1. AbC/AcB structure of antiparallel (AP) bilayer ZrSe₂, registry given bottom first, anions in caps: rev-vdW-DF2 (remark: not checked against measurements) computed band gap 0.32 eV
2. In-Ga-Zn oxide (amorphous, 5:1:6 metal atomic ratio), In atom (bonded to 6 O; 3.20 Å from the defect) at interstitial H (charge +1; as a hydroxyl; nearest metals Zn at 2.3 Å, Zn at 2.5 Å, In at 2.5 Å, In at 2.7 Å and In at 2.9 Å): DFT-r2SCAN (remark: such values missed their lab check, which had only other elements; a learned potential made the glass) QCC C_Q for In-115 244 MHz, ηQ 0.85